First-principles data

## InGaZnO4 in a low-density amorphous state at 5.24 g/cm³, Zn atom (bonded to 4 O; 2.91 Å from the defect) at interstitial H (charge -1; as H on metal; nearest metals Zn at 1.7 Å, Zn at 1.8 Å, Zn at 2.9 Å, In at 3.0 Å and Ga at 3.6 Å)
LAK on r2SCAN geometries results
remark: such values missed their lab check; a learned potential made the glass; usually not the lowest form at this charge; includes a lasting rearrangement of the glass
⁶⁷Zn quadrupole coupling C_Q (eQV_zz/h): 23.9 MHz